Calculated properties

gaseous BiH, name: bismuth monohydride; binary-encounter-Bethe (BEB) theory on Hartree-Fock orbitals with an ωB97M-V threshold (remark: not checked against measurements); total electron impact ionisation cross-section at 10 eV 0.847 Å²; total electron impact ionisation cross-section at 12 eV 1.77 Å²; total electron impact ionisation cross-section at 15 eV 3.08 Å²; total electron impact ionisation cross-section at 20 eV 4.49 Å²; total electron impact ionisation cross-section at 30 eV 5.88 Å²; total electron impact ionisation cross-section at 50 eV 6.26 Å²
gaseous Mo(PF3)5, name: pentakis(trifluorophosphine)molybdenum; binary-encounter-Bethe (BEB) theory on Hartree-Fock orbitals with an ωB97M-V threshold (remark: not checked against measurements; Hartree-Fock's electronic state may differ from DFT's); total electron impact ionisation cross-section at 10 eV 0.430 Å²; total electron impact ionisation cross-section at 12 eV 1.32 Å²; total electron impact ionisation cross-section at 15 eV 2.58 Å²; total electron impact ionisation cross-section at 20 eV 5.17 Å²; total electron impact ionisation cross-section at 30 eV 13.3 Å²; total electron impact ionisation cross-section at 50 eV 22.9 Å²
gaseous TeH, name: tellurium monohydride; binary-encounter-Bethe (BEB) theory on Hartree-Fock orbitals with an ωB97M-V threshold (remark: not checked against measurements); total electron impact ionisation cross-section at 10 eV 0.265 Å²; total electron impact ionisation cross-section at 12 eV 0.974 Å²; total electron impact ionisation cross-section at 15 eV 2.16 Å²; total electron impact ionisation cross-section at 20 eV 3.65 Å²; total electron impact ionisation cross-section at 30 eV 5.22 Å²; total electron impact ionisation cross-section at 50 eV 5.90 Å²
gaseous WO(OMe), name: methoxooxotungsten; binary-encounter-Bethe (BEB) theory on Hartree-Fock orbitals with an ωB97M-V threshold (remark: not checked against measurements; Hartree-Fock's electronic state may differ from DFT's); total electron impact ionisation cross-section at 10 eV 0.160 Å²; total electron impact ionisation cross-section at 12 eV 0.511 Å²; total electron impact ionisation cross-section at 15 eV 1.47 Å²; total electron impact ionisation cross-section at 20 eV 3.52 Å²; total electron impact ionisation cross-section at 30 eV 6.60 Å²; total electron impact ionisation cross-section at 50 eV 9.26 Å²
gaseous GaMe3, name: trimethylgallium (TMGa); binary-encounter-Bethe (BEB) theory on Hartree-Fock orbitals with an ωB97M-V threshold (remark: not checked against measurements); total electron impact ionisation cross-section at 10 eV 0.110 Å²; total electron impact ionisation cross-section at 12 eV 0.681 Å²; total electron impact ionisation cross-section at 15 eV 1.65 Å²; total electron impact ionisation cross-section at 20 eV 4.64 Å²; total electron impact ionisation cross-section at 30 eV 8.56 Å²; total electron impact ionisation cross-section at 50 eV 11.7 Å²
gaseous RuH2(CO), name: carbonyldihydridoruthenium; binary-encounter-Bethe (BEB) theory on Hartree-Fock orbitals with an ωB97M-V threshold (remark: not checked against measurements; Hartree-Fock's electronic state may differ from DFT's); total electron impact ionisation cross-section at 10 eV 0.176 Å²; total electron impact ionisation cross-section at 12 eV 0.626 Å²; total electron impact ionisation cross-section at 15 eV 1.93 Å²; total electron impact ionisation cross-section at 20 eV 3.93 Å²; total electron impact ionisation cross-section at 30 eV 6.78 Å²; total electron impact ionisation cross-section at 50 eV 9.00 Å²
gaseous AsS2, name: arsenic disulfide; binary-encounter-Bethe (BEB) theory on Hartree-Fock orbitals with an ωB97M-V threshold (remark: not checked against measurements; its ionization threshold is unsure); total electron impact ionisation cross-section at 10 eV 0.0782 Å²; total electron impact ionisation cross-section at 12 eV 0.836 Å²; total electron impact ionisation cross-section at 15 eV 2.65 Å²; total electron impact ionisation cross-section at 20 eV 5.39 Å²; total electron impact ionisation cross-section at 30 eV 8.59 Å²; total electron impact ionisation cross-section at 50 eV 10.6 Å²
gaseous OsH4, name: osmium tetrahydride; binary-encounter-Bethe (BEB) theory on Hartree-Fock orbitals with an ωB97M-V threshold (remark: not checked against measurements; Hartree-Fock's electronic state may differ from DFT's); total electron impact ionisation cross-section at 10 eV 0.189 Å²; total electron impact ionisation cross-section at 12 eV 0.667 Å²; total electron impact ionisation cross-section at 15 eV 1.70 Å²; total electron impact ionisation cross-section at 20 eV 3.82 Å²; total electron impact ionisation cross-section at 30 eV 6.34 Å²; total electron impact ionisation cross-section at 50 eV 7.99 Å²
gaseous Mg(tBu)Cl, name: (tert-butyl)chloromagnesium; binary-encounter-Bethe (BEB) theory on Hartree-Fock orbitals with an ωB97M-V threshold (remark: not checked against measurements); total electron impact ionisation cross-section at 10 eV 0.343 Å²; total electron impact ionisation cross-section at 12 eV 0.811 Å²; total electron impact ionisation cross-section at 15 eV 2.67 Å²; total electron impact ionisation cross-section at 20 eV 6.63 Å²; total electron impact ionisation cross-section at 30 eV 12.0 Å²; total electron impact ionisation cross-section at 50 eV 16.2 Å²
gaseous SiH(NHtBu), name: (tert-butylamido)hydridosilicon; binary-encounter-Bethe (BEB) theory on Hartree-Fock orbitals with an ωB97M-V threshold (remark: not checked against measurements); total electron impact ionisation cross-section at 10 eV 0.519 Å²; total electron impact ionisation cross-section at 12 eV 1.24 Å²; total electron impact ionisation cross-section at 15 eV 2.73 Å²; total electron impact ionisation cross-section at 20 eV 6.34 Å²; total electron impact ionisation cross-section at 30 eV 11.6 Å²; total electron impact ionisation cross-section at 50 eV 15.7 Å²
gaseous PCl2(SMe), name: dichloro(methanethiolato)phosphine; binary-encounter-Bethe (BEB) theory on Hartree-Fock orbitals with an ωB97M-V threshold (remark: not checked against measurements); total electron impact ionisation cross-section at 10 eV 0.113 Å²; total electron impact ionisation cross-section at 12 eV 0.845 Å²; total electron impact ionisation cross-section at 15 eV 2.59 Å²; total electron impact ionisation cross-section at 20 eV 6.27 Å²; total electron impact ionisation cross-section at 30 eV 11.3 Å²; total electron impact ionisation cross-section at 50 eV 15.2 Å²
gaseous SnCl2(py), name: dichloro(pyridine)tin; binary-encounter-Bethe (BEB) theory on Hartree-Fock orbitals with an ωB97M-V threshold (remark: not checked against measurements); total electron impact ionisation cross-section at 10 eV 0.325 Å²; total electron impact ionisation cross-section at 12 eV 1.25 Å²; total electron impact ionisation cross-section at 15 eV 4.17 Å²; total electron impact ionisation cross-section at 20 eV 8.93 Å²; total electron impact ionisation cross-section at 30 eV 15.6 Å²; total electron impact ionisation cross-section at 50 eV 20.9 Å²
gaseous SiMe3(OtBu), name: (tert-butoxy)trimethylsilane; binary-encounter-Bethe (BEB) theory on Hartree-Fock orbitals with an ωB97M-V threshold (remark: not checked against measurements); total electron impact ionisation cross-section at 10 eV 0.0605 Å²; total electron impact ionisation cross-section at 12 eV 0.385 Å²; total electron impact ionisation cross-section at 15 eV 1.83 Å²; total electron impact ionisation cross-section at 20 eV 7.04 Å²; total electron impact ionisation cross-section at 30 eV 14.9 Å²; total electron impact ionisation cross-section at 50 eV 21.7 Å²
gaseous SiCl3, name: silicon trichloride; binary-encounter-Bethe (BEB) theory on Hartree-Fock orbitals with an ωB97M-V threshold (remark: not checked against measurements); total electron impact ionisation cross-section at 10 eV 0.108 Å²; total electron impact ionisation cross-section at 12 eV 0.328 Å²; total electron impact ionisation cross-section at 15 eV 1.29 Å²; total electron impact ionisation cross-section at 20 eV 4.18 Å²; total electron impact ionisation cross-section at 30 eV 8.10 Å²; total electron impact ionisation cross-section at 50 eV 11.2 Å²
gaseous InMe2(OSiH3), name: dimethyl(siloxo)indium; binary-encounter-Bethe (BEB) theory on Hartree-Fock orbitals with an ωB97M-V threshold (remark: not checked against measurements); total electron impact ionisation cross-section at 10 eV 0.0383 Å²; total electron impact ionisation cross-section at 12 eV 0.435 Å²; total electron impact ionisation cross-section at 15 eV 1.73 Å²; total electron impact ionisation cross-section at 20 eV 5.18 Å²; total electron impact ionisation cross-section at 30 eV 9.97 Å²; total electron impact ionisation cross-section at 50 eV 14.1 Å²
gaseous ZnMe2(NMe3), name: dimethyl(trimethylamine)zinc; binary-encounter-Bethe (BEB) theory on Hartree-Fock orbitals with an ωB97M-V threshold (remark: not checked against measurements); total electron impact ionisation cross-section at 10 eV 0.283 Å²; total electron impact ionisation cross-section at 12 eV 0.883 Å²; total electron impact ionisation cross-section at 15 eV 2.42 Å²; total electron impact ionisation cross-section at 20 eV 6.41 Å²; total electron impact ionisation cross-section at 30 eV 12.6 Å²; total electron impact ionisation cross-section at 50 eV 18.0 Å²